RPBE gives the Pd-Al compound Pd<sub>2</sub>Al<sub>3</sub> [P-3m1, no. 164] (D5₁₃ structure, (10-11)[-12-10] shear, all other stress components relaxed) (remark: the indices depend on the axes' setting, which may be turned 180° about c from the usual one) a shear force per unit deformed area at 21% shear strain of 10.8 GPa.

DFT-PBEsol gives an ordered alloy with Be substituting for 1 of 16 Ge atoms in Ge (germanium) [Fd-3m, no. 227] (charge-neutral Ge<sub>15</sub>Be cell with F-43m symmetry, sheared on the (111) plane in the [11-2] direction, remaining stresses relaxed to zero) a shear force per unit deformed area at 1.4% shear strain of 0.44 GPa, a shear force per unit deformed area at 3.5% shear strain of 1.02 GPa, a shear force per unit deformed area at 7% shear strain of 1.84 GPa, a shear force per unit deformed area at 10.5% shear strain of 2.64 GPa, a shear force per unit deformed area at 14% shear strain of 3.38 GPa and a shear force per unit deformed area at 17.5% shear strain of 4.07 GPa.

DFT-r2SCAN gives GeTe [R3m] (polar rhombohedral structure, in shear on (11-20) along [-1101], other stresses relaxed) (remark: the structure may change to another form before the highest stress) a shear force per unit deformed area at 12.2% shear strain of 2.70 GPa and a shear force per unit deformed area at 14% shear strain of 2.55 GPa.

DFT-PBEsol predicts that Co (cobalt metal) [Fm-3m, no. 225] (fully relaxed (111)[1-10] shear deformation) has a shear force per unit deformed area at 1.4% shear strain of 1.26 GPa, a shear force per unit deformed area at 3.5% shear strain of 3.03 GPa, a shear force per unit deformed area at 7% shear strain of 5.29 GPa, a shear force per unit deformed area at 10.5% shear strain of 6.79 GPa, a shear force per unit deformed area at 12.2% shear strain of 7.22 GPa and a shear force per unit deformed area at 14% shear strain of 7.36 GPa.

DFT-PBEsol gives InAs (indium monoarsenide) [F-43m, no. 216] (fully relaxed (111)[1-10] shear deformation) a shear force per unit deformed area at 1.4% shear strain of 0.29 GPa, a shear force per unit deformed area at 3.5% shear strain of 0.73 GPa, a shear force per unit deformed area at 7% shear strain of 1.42 GPa, a shear force per unit deformed area at 10.5% shear strain of 2.05 GPa, a shear force per unit deformed area at 14% shear strain of 2.60 GPa and a shear force per unit deformed area at 17.5% shear strain of 3.05 GPa.